Calculated properties

We ran PET-OMAD-S (machine-learned potential) on Ni2La2Mg (P4/mbm, #127) (ε_biax = +2% in the (001) plane) and found that its energy relative to the unstrained cell is 2.331 meV/atom and its mean in-plane stress, positive in tension is 0.927 GPa.

When In6PAs5 (P3m1, #156) (ε_biax = -2.4% in the (0001) plane) is calculated with PET-OMAD-S (machine-learned potential), the energy relative to the unstrained cell is 11.57 meV/atom and the mean in-plane stress, positive in tension is -2.867 GPa.

We ran PBEsol+D3 on CdI2-type tin diselenide (+5.4% [1-100]/[0001] shear strain) and found that its energy relative to the unstrained cell is 2.129 meV/atom and its shear stress is 0.473 GPa.

We ran PBEsol on Al2GaInO6 (R3, #146) (+1% [0001] uniaxial strain) and found that its energy relative to the unstrained cell is 0.807 meV/atom and its uniaxial stress, positive in tension is 2.853 GPa.

When WS2 (tungsten disulfide) (P63/mmc, #194) (ε_biax = -1.2% in the (0001) plane) is calculated with PBE+D3(BJ), the energy relative to the unstrained cell is 5.048 meV/atom and the mean in-plane stress, positive in tension is -3.812 GPa.

We ran PET-MAD-S 1.6 (machine-learned potential) on ZnCdMg6O8 (P4/mmm, #123) (biaxially strained by +1.5% in the (001) plane, cell otherwise fixed) and found that its energy relative to the unstrained cell is 4.944 meV/atom and its mean in-plane stress, positive in tension is 5.073 GPa.

When orthorhombic Sb2Se3 (Pnma) (+3% biaxial strain in the (100) plane) is calculated with MACE-MPA-0+D3(BJ) (machine-learned potential), the energy relative to the unstrained cell is 8.624 meV/atom and the mean in-plane stress, positive in tension is 1.627 GPa.

When In2BiBr (Imm2) (+1.5% biaxial strain in the (001) plane) is calculated with PET-OMat-S (machine-learned potential) (remark: doubtful: it relaxed to a cell whose proportions differ from the given one's by over 8%), the energy relative to the unstrained cell is 2.479 meV/atom and the mean in-plane stress, positive in tension is 0.788 GPa.